Formula, Symmetry, Case, Functional, Remark, Result
In₆P₅As, "Cm, No. 8", "uniaxial strain ∥ [001]: +2%, transverse dimensions constant", DFT-PBEsol, -, strain energy 3.146 meV per atom; uniaxial stress σ (positive in tension) 2.230 GPa
GeSiO4, I-4, "-3% uniaxial strain along [100], other dimensions held", rigid-ion Morse (force field), doubtful, strain energy 8.026 meV per atom; uniaxial stress σ (positive in tension) -3.498 GPa
VAlO3, R-3, -4.5% biaxial strain in the (0001) plane, MACE-MPA-0 (machine-learned potential), -, strain energy 51.38 meV per atom; average of the two in-plane principal stresses (tension taken as positive) -19.58 GPa
MoGeSi, "P2₁/m, No. 11", +2% uniaxial deformation along [100], PET-OMat-S (machine-learned potential), -, strain energy 3.871 meV per atom; uniaxial stress σ (positive in tension) 4.108 GPa
BiSbTe₃, -, "isolated sheet, biaxial in-plane strain ε = +3%", PET-OMAD-S (machine-learned potential), -, strain energy 10.22 meV per atom; mean normal membrane stress (tension positive) 1.629 N/m
Pt₂CuAl₅, "Pm, No. 6", "+3% biaxial strain in (010), no Poisson relaxation", DFT-r2SCAN, doubtful, strain energy 25.14 meV per atom
PbSnSe₂, "R-3m, No. 166", +1.2% uniaxial deformation along [11-20], DFT-PBEsol, -, strain energy 0.740 meV per atom; uniaxial stress σ (positive in tension) 0.714 GPa
TiF2Cl2, Cmmm, +1% biaxial strain in the (010) plane, rev-vdW-DF2, -, strain energy 1.757 meV per atom; average of the two in-plane principal stresses (tension taken as positive) 1.526 GPa
ordered BiTe₀.₅Se₀.₅, "P3m1, No. 156", -1.5% uniaxial deformation along [1-100], PBE+D3(BJ), -, strain energy 1.095 meV per atom; uniaxial stress σ (positive in tension) -0.751 GPa
CdI2-type stannic selenide, -, +2% (0001) biaxial strain, r2SCAN+rVV10, -, strain energy 7.867 meV per atom; average of the two in-plane principal stresses (tension taken as positive) 2.346 GPa
ordered Ta₀.₅Nb₀.₅Ru₃, "P4/mmm, No. 123", +1.6% (001) biaxial strain, PET-MAD-S 1.6 (machine-learned potential), -, strain energy 4.319 meV per atom; average of the two in-plane principal stresses (tension taken as positive) 2.985 GPa
PbHg₂ZnTe₄, "Pmm2, No. 25", "+1% biaxial strain in (001), no Poisson relaxation", DFT-PBE, -, strain energy 1.536 meV per atom; average of the two in-plane principal stresses (tension taken as positive) 0.631 GPa
ordered PbS₀.₇₅Se₀.₂₅, "R-3m, No. 166", -2% (0001) biaxial strain, optB88-vdW, -, strain energy 5.718 meV per atom; average of the two in-plane principal stresses (tension taken as positive) -1.643 GPa
Pd2GeSi, Pmc21, -1% uniaxial strain along [001], DFT-PBEsol, -, strain energy 0.826 meV per atom; uniaxial stress σ (positive in tension) -1.774 GPa
WMoN2, P-3m1, +1% biaxial strain in the (0001) plane, PET-OMat-S (machine-learned potential), -, strain energy 4.145 meV per atom; average of the two in-plane principal stresses (tension taken as positive) 6.420 GPa
ScInGa₂O₆, "R3, No. 146", +1.5% (0001) biaxial strain, DFT-r2SCAN, -, strain energy 6.142 meV per atom; average of the two in-plane principal stresses (tension taken as positive) 6.097 GPa
ordered KTa₀.₅Nb₀.₅O₃, "P4mm, No. 99", +2% (001) biaxial strain, SevenNet-l3i5 (machine-learned potential), -, strain energy 11.55 meV per atom; average of the two in-plane principal stresses (tension taken as positive) 6.892 GPa
cubic barium metatitanate, -, "uniaxial strain ∥ [111]: +2%, transverse dimensions constant", DFT-r2SCAN, -, strain energy 5.211 meV per atom; uniaxial stress σ (positive in tension) 6.819 GPa
BiTaTe₄, "Pmn2₁, No. 31", "+1.6% biaxial strain in (001), no Poisson relaxation", PBE+D3(BJ), -, strain energy 3.555 meV per atom; average of the two in-plane principal stresses (tension taken as positive) 1.274 GPa
ordered Hg₀.₂₅Zn₀.₇₅S₀.₈₇₅Se₀.₁₂₅, "P3m1, No. 156", +1% (11-20) biaxial strain, SevenNet-0 (machine-learned potential), -, strain energy 1.390 meV per atom; average of the two in-plane principal stresses (tension taken as positive) 0.996 GPa
ordered Si₀.₅Ge₀.₅, "P3m1, No. 156", +2.4% (0001) biaxial strain, LAK, -, strain energy 15.51 meV per atom; average of the two in-plane principal stresses (tension taken as positive) 4.465 GPa
GaAlAsBi, "Pmm2, No. 25", +1% uniaxial deformation along [001], DFT-PBE, -, strain energy 0.443 meV per atom; uniaxial stress σ (positive in tension) 0.560 GPa
Sn2Si7C, P1, +1.2% biaxial strain in the (001) plane, GFN1-xTB (tight binding), -, strain energy 2.669 meV per atom; average of the two in-plane principal stresses (tension taken as positive) 1.723 GPa
monoclinic zirconium(IV) oxide, -, -1% uniaxial deformation along [001], DFT-PBEsol, -, strain energy 0.685 meV per atom; uniaxial stress σ (positive in tension) -1.567 GPa